DFT results

## ScAs(100) (Fm-3m) covered by TiAl3(001) (I4/mmm)
r2SCAN+rVV10 results
work of separation: 2.63 J/m²
shortest distance across: 2.80 Å
contact potential: -0.0199 eV